Calculations on the (101) surface of KBaPO$_4$ [Pnma] (2 O termination above K) with DFT-r2SCAN yield an energy of occupied surface states above the valence band maximum of 0.77 eV, a lowest empty surface level below the bottom of the conduction band of 1.36 eV and a tensile surface stress τ averaged over in-plane directions of 0.2 N/m.
Calculations on the (100) surface of rock-salt HoPo (HoPo termination above HoPo) with r2SCAN+rVV10 yield a surface formation energy of 0.26 J/m^2.
Calculations on the (111) surface of half-Heusler ScNiBi (Bi termination above Ni) with DFT-r2SCAN yield an E$_{vac}$ − E$_F$ of 4.72 eV.
Calculations on a lithium dopant on a mercury site in MgHg$_2$CdTe$_4$ [I$\bar{4}$2m] (growth conditions most conducive to defect formation) with r2SCAN+rVV10 with HSE06 band edges yield an energy of defect formation with the Fermi level at the gap centre of 0.31 eV.
With DFT-HSE06, we obtain for TlInGe$_2$Br$_8$ [P$\bar{1}$] a calculated 1L band gap of 3.41 eV.
With r2SCAN+rVV10, we obtain for a randomly substituted solid solution of AlSb$_{1-x}$P$_x$ (x = 0.636) [F$\bar{4}$3m] a formation energy from the elements of -0.50 eV atom⁻¹.
With DFT-r2SCAN, we obtain for the (111) surface of HfZr$_3$Ga$_2$ [Fmm2] (Hf termination above Ga) an E$_{vac}$ − E$_F$ of 3.72 eV.
With DFT-r2SCAN, we obtain for the (101) surface of HfTi2Ni4Sb4 [I-42m] (ending in half a plane of Sb over Ni) an average surface formation energy of 1.59 J/m^2, an energy of occupied surface states above the valence band maximum of 0.30 eV, a lowest empty surface level below the bottom of the conduction band of 0.37 eV and an isotropic part of the mean tensile surface stress of 1.2 N/m.
Calculations on Ba and Y on each other's sites in Ba2YFe3O8 [P4/mmm] (charge: 0) with r2SCAN+U yield an E$_f$ (close antisite pair) of 1.61 eV.
With DFT-r2SCAN, we obtain for the (110) surface of Fe$_2$TiGa [Fm$\bar{3}$m] (Fe$_2$TiGa termination above Fe$_2$TiGa) a local moment on the iron atoms nearest the surface of 2.67 μB and a local moment on the titanium atoms nearest the surface of 1.12 μB.
With r2SCAN with HSE06 band edges, we obtain for F on O's site in Nd(SO4)(OH) [P21/c] (site 4e at 0.24 0.59 0.04, in the growth that favours it most) an energy of defect formation with the Fermi level at the gap centre of 1.37 eV.
Calculations on the (103) surface of Ruddlesden–Popper Sr$_4$V$_3$O$_{10}$ (VO termination above SrO) with DFT-r2SCAN yield an E$_{vac}$ − E$_F$ of 2.80 eV.
Calculations on the (110) surface of inverse Heusler Fe$_2$CoSi (Fe$_2$CoSi termination above Fe$_2$CoSi) with DFT-r2SCAN yield a tensile surface stress τ averaged over in-plane directions of 2.3 N/m.
Calculations on an oxygen monovacancy in AuAsOS [P2$_1$] (Wyckoff position 2a (0.08, -0.08, 0.47)) with DFT-HSE06 (remark: further charges may be stable) yield a (+2/+1) CTL above the VBM of 0.30 eV, a (+2/+1) CTL below the CBM of 2.57 eV, a (+1/0) CTL above the VBM of 0.56 eV and a (+1/0) CTL below the CBM of 2.31 eV.
Calculations on the (101) surface of YAuAl [Pnma] (Y$_2$Au termination above Al) with DFT-r2SCAN yield an E$_{vac}$ − E$_F$ of 3.17 eV.
With DFT-r2SCAN, we obtain for the (101) surface of Y2Ru2In [Immm] (ending in half a plane of In over Y) a tensile surface stress τ averaged over in-plane directions of 2.2 N/m.